{"compound": "monoclinic InGaSeS", "space_group": "P21, No. 4", "system": "2 + 2 superlattice", "method": "r²SCAN", "remark": "doubtful: the k-points may have missed a band edge, or a crossing of bands", "electron effective mass m* [mₑ]": 0.29}
{"compound": "B2S2Te", "system": "free-standing 2D crystal", "method": "DFT-LDA", "E_vac − E_F [eV]": 3.8}
{"compound": "monoclinic MgZnPI", "space_group": "Pm, No. 6", "system": "1 + 1 superlattice", "method": "PBE0@PBE", "computed band gap [eV]": 2.4}
{"compound": "monoclinic Ga2Al2AsP2Sb", "space_group": "Pm, No. 6", "method": "PBE+D3(BJ)", "electron effective mass m* [mₑ]": 0.16}
{"compound": "platinum diselenide (PtSe2)", "system": "free-standing 2D crystal, two layers, turned 180°, Se over Se", "method": "DFT-LDA", "VBM depth below vacuum [eV]": 5.6}
{"compound": "tetragonal Sc2TaNbRu2Fe2", "space_group": "P4mm, No. 99", "system": "1 + 1 superlattice", "method": "DFT-LDA", "N(E) within ~0.4 eV of E_F [states/eV per atom]": 0.497, "maximum local spin moment [μ_B]": 0.000}
{"compound": "monoclinic WSSe", "space_group": "Cm, No. 8", "method": "PBE+D3(BJ)", "heat of formation [eV atom⁻¹]": -0.7}
{"compound": "orthorhombic Ca2Mg2As2IBr", "space_group": "Pmm2, No. 25", "system": "1 + 1 superlattice", "method": "PBE+D3", "computed band gap [eV]": 1.1}
{"compound": "CuAu-I-type GaSb0.5As0.5", "system": "1 + 1 superlattice", "method": "DFT-LDA", "atomic volume [Å³/atom]": 25}
{"compound": "trigonal ordered Al0.5Ga0.5As", "space_group": "P3m1, No. 156", "system": "1 + 1 superlattice", "method": "GW (G₀W₀@PBE)", "computed band gap [eV]": 1.5}
{"compound": "cubic GaZnSb", "space_group": "F-43m, No. 216", "method": "GGA-PBEsol", "N(E) within ~0.4 eV of E_F [states/eV per atom]": 0.293, "highest phonon frequency at q = 0 for the cell used in the calculation [cm-1]": 140.9}
{"compound": "BaSrZr2O6", "space_group": "P4/mmm", "system": "1 + 1 superlattice", "method": "GGA-PBE", "volumetric mass density [g/cc]": 5.634, "average nearest-neighbour interatomic distance [Å]": 2.273, "lattice parameter a [Å]": 5.943, "unit cell dimension c [Å]": 4.200, "mean nearest-neighbour (NN) distance of barium for a coordination number of 12 [Å]": 2.983, "mean nearest-neighbour (NN) distance of strontium for a coordination number of 12 [Å]": 2.960}
{"compound": "Ag5CuInSn", "space_group": "Pmm2", "system": "1 + 1 superlattice", "method": "PET-MAD-S 1.6 (machine-learned potential)", "heat of formation [eV atom⁻¹]": 0.0}
{"compound": "trigonal GaAlNAs", "space_group": "P3m1, No. 156", "method": "r²SCAN", "remark": "doubtful: it includes the strain energy of another functional's geometry", "heat of formation [eV atom⁻¹]": -0.3}
{"compound": "monoclinic K4BrClI2", "space_group": "P21/m, No. 11", "system": "2 + 2 superlattice", "method": "DFT-LDA", "computed band gap [eV]": 3.8}
{"compound": "monoclinic InGaAl2O6", "space_group": "Pm, No. 6", "system": "2 + 2 superlattice", "method": "r²SCAN", "remark": "doubtful: it includes the strain energy of another functional's geometry", "heat of formation [eV atom⁻¹]": -2.6}